Calculated properties

Within r²SCAN+rVV10, SiH(NMe2)3 adsorbed on Si(110), with one H on each top Si atom (adsorbed without dissociation, 0.80/nm²) (remark: not checked against measurements) is found to have an adsorption energy (negative if bound) of -0.52 eV.
MgCp2 adsorbed on α-cristobalite SiO2(101) with 2.4 OSiMe3 and 2.4 OH per nm² (adsorbed without dissociation, 0.61/nm²) was studied in HSE06-D3//r²SCAN+rVV10 (remark: not checked against measurements; one of several forms of this termination), where its adsorption energy (negative if bound) equals -0.51 eV.
gaseous GaMe2F⁻ (doublet, anion of: fluorodimethylgallium) was studied in ωB97X-D3(BJ), where its ZPE correction equals 1.951 eV.
Within HSE06, nitrogen-site antimony in wurtzite GaN (space group P6_3mc, hexagonal) (charge +1, spin 1/2, about C1 symmetry, nucleus: Ga with 4 N at 1.92 to 1.95 Å, 4.98 Å from the atom with the most spin) (remark: the isotropic part lacks core polarization) is found to have a principal value of A(⁶⁹Ga) closest to zero of 12.6 MHz, a middle principal value of A(⁶⁹Ga) by magnitude of 13.1 MHz and a gallium-69 hyperfine parameter along the principal axis of strongest coupling of 23.3 MHz.
Within r2SCAN, aluminum-site cadmium in α-Al2O3 (space group R-3c, rhombohedral) (total spin moment of 2 μB in the +1 charge state and 1 μB in the 0 charge state) (remark: this method missed its lab check) is found to have an E(+1/0) - E_VBM of 0.52 eV and an E_CBM - E(+1/0) of 6.63 eV.
NH2 adsorbed on bare Al(111) (coverage 0.91 per nm², intact) was studied in vdW-DF2, where its min. d(N–Al), adsorbate N to surface Al equals 2.03 Å.
Within r²SCAN ΔSCF on r²SCAN+rVV10 geometries, a surface Ni atom (bonded to 4 Si, and to 2 C of the adsorbate; 0.2 Å above the adsorbate-free surface's top heavy atom) beside intact adsorbed benzene on bare, unpassivated NiSi(010) (space group No. 62, Pnma setting, b shortest) (coverage = 0.89/nm2) (remark: its lab check passed, but had no case like this; the thin slab distorts; the surface is metastable, as it has a lower form; its calibration, in a metal, may not carry over) is found to have a Ni 2p3/2 core-level binding energy (CLBE, Fermi-level reference, aligned to one measured peak) of 853.17 eV.
Within PBEsol, titanium-site antimony in C54 TiSi2 (space group Fddd, orthorhombic) (remark: not checked against measurements) is found to have a minimum principal component of the elastic dipole tensor (positive = expansive) of 6.4 eV, a second-largest principal component of the elastic dipole tensor (positive if the defect expands the lattice) of 9.3 eV and a maximum eigenvalue of the elastic dipole tensor P_ij (positive = expansive) of 20.6 eV.
Within RPBE ΔSCF on r²SCAN+rVV10 geometries, an F atom (bonded to Si; one of 2 alike) of intact adsorbed SiF2 on (111) surface of iridium with 25% of its fcc hollows occupied by oxygen in a 2×2 superstructure (coverage = 0.98/nm2) (remark: not checked against measurements; a bond of the surface opens) is found to have a F 1s BE shift (after adding the work function of the surface without adsorbates, reference: F attached to Si in SiF2 vapor) of -2.79 eV.
the gas-phase dissociative ionization e⁻ + Hf(NMe2)3(OH) → Hf(NMe2)3 + OH⁺ + 2 e⁻ was studied in PBE0-D3(BJ)//ωB97X-D3(BJ) (remark: not checked against measurements), where its minimum energy thermochemically required for the reaction at 0 K equals 18.55 eV.
Within transition-state theory on optB88-vdW//r²SCAN+rVV10, the reaction Ru(tmm)(CO)3 → Ru(tmm)(CO)2* + CO* (Ru(tmm)(CO)3 = tricarbonyl(trimethylenemethane)ruthenium) at a full inhibitor layer of trimethoxy(propyl)silane (bound by Si(nPr)(OMe)3 → SiC5H13O2* + CH2O* + ½ H2; 2.0 per nm²), less one molecule per cell, on bare Mo(110) (1.54 nm² cell, gas at 10 Pa) (remark: not checked against measurements; the inhibitors move aside, over an unknown barrier; the product can fall back, so it assumes a further step that takes 1 s; with estimated vibrations) is found to have a log₁₀ of the net reaction rate per surface site (s⁻¹) at 150 °C, side reactions ignored of -7.3, a log₁₀ of the net reaction rate per surface site (s⁻¹) at 250 °C, side reactions ignored of -5.9 and a log₁₀ of the net reaction rate per surface site (s⁻¹) at 350 °C, side reactions ignored of -4.9.
Within r²SCAN ΔSCF, an O atom (of a hydroxyl; neighbours Zn at 2.03 Å (which has 4 O), Zn at 2.11 Å (4 O), Zn at 2.12 Å (4 O); H at 0.971 Å; 0.97 Å from the defect) at interstitial H (charge +1; as a hydroxyl; nearest metals Zn at 2.5 Å, Zn at 2.6 Å, Zn at 2.6 Å, In at 2.7 Å and In at 3.2 Å) in a-InGaZnO4 at a low density of 5.24 g/cm³ (remark: a learned potential made the glass; includes a lasting rearrangement of the glass; without the cell's charged background, about 0.2 eV higher per unit of positive charge) is found to have an E_B(O 1s) − ⟨E_B(O 1s, defect-free film)⟩ of 1.40 eV.
Within r2SCAN, an In atom (neighbours O at 2.09, 2.15, 2.20, 2.25, 2.33 and 2.35 Å; nearest metal Zn at 3.20 Å; 3.96 Å from the defect) at interstitial H (charge 0; as H on metal; nearest metals Zn at 1.8 Å, Zn at 2.0 Å, In at 2.2 Å, Zn at 3.1 Å and Zn at 3.1 Å) in a-InZnO (In:Zn = 1:2) (remark: a learned potential made the glass; the structure isn't a minimum in HSE06; this form is never the stable one in HSE06) is found to have a s contribution to the local spin moment in the PAW sphere of -0.001 electrons, an atomic p spin population (PAW sphere) of -0.001 electrons and a n_d↑ − n_d↓ in the atom's PAW sphere of 0.001 electrons.
Within LAK on r²SCAN geometries, a Ga atom (bonded to 4 O; 3.45 Å from the defect) at interstitial H (charge -1; as a hydroxyl; nearest metals Ga at 2.7 Å, In at 2.7 Å, In at 2.8 Å, In at 2.9 Å and In at 3.1 Å) in amorphous phase of In-Ga-Zn-O with 2:2:1 cation stoichiometry (remark: such values missed their lab check; a learned potential made the glass; metals trap two of the electrons, and in HSE06 such forms are almost never as stable as charge +1; the sign means little, as η is near 1) is found to have a ⁷¹Ga NMR quadrupolar coupling parameter C_Q of 16.4 MHz.
Within scalar-relativistic r²SCAN, an isolated system of one neutral osmium atom and one neutral bismuth atom (lowest state found, E_int/V_nn, with V_nn the nuclear repulsion energy) (remark: not checked against measurements) is found to have a φ(r = 0.45 Å) of 0.0407, a φ(r = 0.5 Å) of 0.0314, a φ(r = 0.6 Å) of 0.0197, a φ(r = 0.7 Å) of 0.0129, a φ(r = 0.8 Å) of 0.00867 and a φ(r = 0.9 Å) of 0.00594.
the bcc W(110) / 6 atomic planes of Ta-terminated anti-CdI2-type Ta2N(0001) / bcc W(110) junction (bottom layer first, 9, 8 and 9 surface cells matched in that order, strain at most 2.1%, close-packed rows parallel) was studied in r2SCAN (remark: this method missed its lab check; an idealized interface), where its work of adhesion between the Ta2N and the upper W equals 6.18 J/m^2.